transition-state theory on rev-vdW-DF2//r2SCAN+rVV10 run on amorphous SiO2 with 1.4 × 10¹⁴ free OH groups/cm², etch step (*O)3SiF + HF(g) → (*O)2SiF2 + *OH (HF breaking the Si-O back bond, with a neighbouring group of the surface as the proton's relay), at the Si that starts bonded to F at 1.58, O at 1.63, O at 1.63 and O at 1.65 Å, whose 1.63 Å bond breaks, 1.45 nm² cell (remark: r2SCAN+rVV10 missed its lab check on barriers; one patch of a glass that a learned potential made; one site of one small amorphous model; other bonds change too; the surface is metastable, as it has a lower form) finished: log10 of the rate constant in s⁻¹ for reaction from the adsorbed state at 25 °C = -14.8, log10 of the rate constant in s⁻¹ for reaction from the adsorbed state at 250 °C = -2.7, log10 of the rate constant in s⁻¹ for reaction from the adsorbed state at 600 °C = 3.7